r²SCAN predicts that orthorhombic CaPdAl (space group Pbcm) has an electric field gradient Vzz at Ca of -2.54 ×10²¹ V/m², an EFG asymmetry (Ca) of 0.45, a magnitude of the Ca quadrupole coupling constant of 2.51 MHz, a max. NQR freq. (Ca) of 0.527 MHz, an electric field gradient Vzz at Al of -2.20 ×10²¹ V/m² and an EFG asymmetry (Al) of 0.46.
r²SCAN gives orthorhombic Pt3Sn2Bi (space group Cmcm) a bandwidth of hyperbolic dispersion of 0.00 eV and a mean interband ε″ (800–2500 nm) of 52.
r²SCAN+rVV10 predicts that orthorhombic Ga2Sn2Se5 (space group Pna2_1) has a Ga 4s PDOS per atom integrated over occupied states of 1.0, a gallium 4s band centre (filled states only, valence band top at zero) of -7.41 eV, a Ga 4p PDOS per atom integrated over occupied states of 1.8, a Sn 5s PDOS per atom integrated over occupied states of 1.8, a tin 5s band centre (filled states only, valence band top at zero) of -5.57 eV and a Sn 5p PDOS per atom integrated over occupied states of 1.8.
r²SCAN predicts that tetragonal Ni2RhPdSi2 (space group P4mm) has an unscreened plasma energy of the conduction electrons of 3.79 eV, a minimum Drude plasma frequency over polarization directions of 3.48 eV, an energy of the lowest plasmon mode of 19.20 eV, a total solar absorptance of an opaque surface of 49 %, a daylight transmittance of a 10 nm film of 23 % and a bandwidth of hyperbolic dispersion of 0.00 eV.
r²SCAN gives rhombohedral Ba2Mg12In5 (space group R-3m) an E_form of -0.2 eV/atom.
r²SCAN+rVV10 predicts that BaAg2GeSe2S2 (space group C2) has a mean Bader atomic volume of silver of 21.7 Å^3, a mean Bader atomic volume of barium of 26.6 Å^3, a mean Bader atomic volume of germanium of 13.7 Å^3, a mean Bader atomic volume of selenium of 30.3 Å^3 and a mean Bader atomic volume of sulfur of 27.2 Å^3.
r²SCAN+rVV10 predicts that triclinic C20H22N8Pd (space group P-1) has an average volume per atom of 9 Å^3/atom.
r²SCAN+rVV10 gives monoclinic Ba2ZnInN (space group P2_1/m) a mean Bader atomic volume of barium of 29.6 Å^3, a mean Bader atomic volume of zinc of 23.0 Å^3, a mean Bader atomic volume of indium of 44.2 Å^3 and a mean Bader atomic volume of nitrogen of 18.4 Å^3.
r²SCAN shifted to the HSE06 gap predicts that triclinic Pr2Mo4O15 (space group P-1) (remark: 4f levels left out) has a photon energy hν at the 1 per micron onset of direct absorption of 4.48 eV, a calculated absorption threshold measured from the band-gap energy of 0.07 eV, a photon energy hν at the 10 per micron onset of direct absorption of 5.10 eV, an absorption coefficient at 589 nm from direct transitions of 0.00 per μm and a theoretical maximum power conversion efficiency of a 0.5 μm thick solar cell from direct absorption of 0.0 %.
r²SCAN predicts that rhombohedral Cu2Au4GaSb (space group R-3m) has a density of states at the Fermi level with spin-orbit coupling of 0.30 per eV per atom.
r²SCAN predicts that monoclinic Ca2CoSi2 (space group C2/m) has a d ln M/d ln V of 3.44 and a bulk modulus of 57.1 GPa.
r²SCAN+rVV10 gives CsInIBr (space group Pm) a conduction-band effective mass of 0.64 m₀.
r²SCAN predicts that monoclinic Y6C2PS3 (space group C2/m) has a bandwidth of hyperbolic dispersion of 0.00 eV and a mean interband ε″ (800–2500 nm) of 0.72.
r²SCAN predicts that rhombohedral ordered Rh2As0.8P0.2 (space group R-3m) has an average volume per atom of 15 Å^3/atom.
r²SCAN shifted to the HSE06 gap gives rhombohedral KIO3 (space group R3c) a n⊥c (λ = 589 nm) of 1.99 and a RI at 589 nm (along c) of 1.77. Experiment gives KIO3 (monoclinic) a refractive index of 1.828 (single crystal, at 589 nm, middle principal value). Experiment gives KIO3 (triclinic, P1) a refractive index of 1.832 (single crystal, at 500 nm, greatest principal value).
r²SCAN predicts that RaSrZrSnO6 (space group F-43m) has a Zr 4d PDOS per atom integrated over occupied states of 1.9, a zirconium 4d band centre (filled states only, valence band top at zero) of -2.77 eV, a Sn 5s PDOS per atom integrated over occupied states of 0.6, a tin 5s band centre (filled states only, valence band top at zero) of -6.16 eV, a Sn 5p PDOS per atom integrated over occupied states of 0.9 and a tin 5p band centre (filled states only, valence band top at zero) of -3.65 eV.
r²SCAN predicts that Ti2Ta4W (space group P-1) has an electric field gradient Vzz at Ti of -2.06 ×10²¹ V/m², an EFG asymmetry (Ti) of 0.78, a magnitude of the Ti quadrupole coupling constant of 12.3 MHz, a max. NQR freq. (Ti) of 2.46 MHz, an electric field gradient Vzz at W of 9.27 ×10²¹ V/m² and an EFG asymmetry (W) of 0.19.
r²SCAN+U gives tetragonal K2NaVOF5 (space group I4mm) an electric field gradient Vzz at K of 0.30 ×10²¹ V/m², an EFG asymmetry (K) of 0.22, a magnitude of the K quadrupole coupling constant of 0.433 MHz, a max. NQR freq. (K) of 0.218 MHz, an electric field gradient Vzz at Na of -0.155 ×10²¹ V/m² and an EFG asymmetry (Na) of 0.00.
r²SCAN predicts that trigonal ordered Hf0.5Zr1.5CTe (space group P3m1) has a Te 5p PDOS per atom integrated over occupied states of 4.4 and an occupied Te 5p band centre relative to EF of -4.23 eV.
r²SCAN+rVV10 gives rhombohedral Rb3Y3HfS8 (space group R-3m) an effective mass of electrons in the (001) plane of 0.52 m₀ and an effective mass of electrons along the crystallographic c axis of 1.3 m₀.
r²SCAN gives tetragonal Y2NiPt3Al4 (space group P-4m2) an average volume per atom of 18 Å^3/atom.
r²SCAN+rVV10 gives La3N (space group P63/mcm) an average volume per atom of 30 Å^3/atom.
r²SCAN predicts that BaPtWO6 (space group P312) has a band-gap shift per unit pressure of 6.3 meV/GPa, a calculated V(dE_g/dV) of -0.57 eV, a calculated direct-gap volume deformation potential aV of -0.60 eV and a bulk modulus of 91.6 GPa.
r²SCAN+U gives orthorhombic CaV2O5 (space group Cmcm) an electric field gradient Vzz at Ca of -2.55 ×10²¹ V/m², an EFG asymmetry (Ca) of 0.04, a magnitude of the Ca quadrupole coupling constant of 2.52 MHz, a max. NQR freq. (Ca) of 0.539 MHz, an electric field gradient Vzz at V of 7.94 ×10²¹ V/m² and an EFG asymmetry (V) of 0.44.
r²SCAN+U gives TlMgPuCl6 (space group P-31c) a Tl 6s PDOS per atom integrated over occupied states of 2.0, a thallium 6s band centre (filled states only, valence band top at zero) of -3.69 eV, a Tl 6p PDOS per atom integrated over occupied states of 0.6, a Pu 6d PDOS per atom integrated over occupied states of 1.7, a Pu 5f PDOS per atom integrated over occupied states of 5.2 and a plutonium 5f band centre (filled states only, valence band top at zero) of -0.56 eV.
r²SCAN predicts that hexagonal Sc4InSnN2 (space group P-6m2) has a plasma energy ħω_p of 3.92 eV, a r.m.s. Fermi speed of 4.74 ×10⁵ m/s, a ρλ of 16.0 ×10⁻¹⁶ Ω m², a minimum unscreened plasma frequency of 1.50 eV, a largest intraband plasma frequency of 4.68 eV and a ρλ product along the best axis of 11.5 ×10⁻¹⁶ Ω m².
HSE06 predicts that monoclinic K2NaBiF6 (space group P2_1/c) has a calculated smallest direct band-gap energy Eg,dir of 6.48 eV, a calculated SOC-corrected band gap of 5.49 eV and a calculated lowest direct energy gap with spin–orbit effects of 5.54 eV.
r²SCAN predicts that HfCoRhAl (space group F-43m) has an average net Bader charge per Hf atom of 1.61 e, an average net Bader charge per Co atom of -0.89 e, an average net Bader charge per Rh atom of -2.21 e and an average net Bader charge per Al atom of 1.49 e.
r²SCAN+rVV10 predicts that trigonal ZnS2O6F2 (space group P-3) has an effective mass of electrons in the (001) plane of 0.62 m₀ and an effective mass of electrons along the crystallographic c axis of 0.68 m₀.
r²SCAN+rVV10 predicts that monoclinic C11H8Cl2N2OZn (space group C2/c) has a N 2p PDOS per atom integrated over occupied states of 3.7, a nitrogen 2p band centre (filled states only, valence band top at zero) of -4.55 eV, a H 1s PDOS per atom integrated over occupied states of 0.7, a hydrogen 1s band centre (filled states only, valence band top at zero) of -5.74 eV, a Zn 3d PDOS per atom integrated over occupied states of 10 and a zinc 3d band centre (filled states only, valence band top at zero) of -4.73 eV.
r²SCAN+rVV10 gives rhombohedral Ce2SnAt2 (space group R-3m) a conduction-band effective mass of 0.55 m₀.
r²SCAN predicts that rhombohedral Y4MgAg2Au (space group R-3m) has an interband imaginary permittivity ε″ at 0.5 eV of 59, an interband imaginary permittivity ε″ at 0.75 eV of 47, an interband imaginary permittivity ε″ at 1 eV of 29, an interband imaginary permittivity ε″ at 1.25 eV of 17, an interband imaginary permittivity ε″ at 1.5 eV of 12 and an interband imaginary permittivity ε″ at 2 eV of 11.